Computed values

transition-state theory on optB88-vdW//r2SCAN+rVV10 (no better than guessing on published processes) predicts that the initial uptake of HfCl4 after the inhibitor iodoethane (100 Pa; a layer with a one-molecule gap in each cell wherever it stays) on bare W(110) surface versus an amorphous Si3N4 surface with 4.3 NH2 per nm² and 4.3 NH per nm² (under 10 Pa of precursor) (remark: r2SCAN+rVV10 missed its lab check on sticking probabilities; first steps on ideal surfaces, not a film's selectivity; one patch of a glass that a learned potential made; the slab has a lower form; this approach missed its lab check on selectivity; uptake on Si3N4 may be too high; uptake on W(110) may be too high) has a base-10 logarithm of the uptake rate on W(110) relative to Si3N4 at 150 °C of 0.0 and a base-10 logarithm of the uptake rate on W(110) relative to Si3N4 at 250 °C of -0.5.